{"compound": "NiTe₂", "space_group": "No. 205", "method": "r²SCAN", "1D u_rms(Ni) at 0 K [angstrom]": 0.046, "1D u_rms(Te) at 0 K [angstrom]": 0.037}
{"compound": "CsNdNb₂O₇", "space_group": "No. 123", "method": "r²SCAN", "remark": "has imaginary modes; without LO-TO splitting", "highest Γ-point phonon frequency [cm-1]": 929}
{"compound": "Sr₃Ga₂Sb₄", "space_group": "No. 15", "method": "r2SCAN+rVV10", "1D u_rms(Sr) at 298 K [angstrom]": 0.124, "1D u_rms(Ga) at 298 K [angstrom]": 0.113, "1D u_rms(Sb) at 298 K [angstrom]": 0.109}
{"compound": "orthorhombic NiGe", "space_group": "No. 62", "method": "r²SCAN", "average linear thermal expansivity at room temperature [ppm/°C]": 12.1, "direction-averaged linear thermal expansivity at room temperature from a full quasi-harmonic calculation [ppm/°C]": 12.9, "electronic thermal expansion coefficient αel [ppm/°C]": 0.1, "Grüneisen parameter γ at room temperature": 1.78, "thermal pressure slope αV·KT at room temperature [MPa/K]": 5.2, "volumetric expansion from zero-point vibrations relative to the static lattice [% of volume]": 0.52}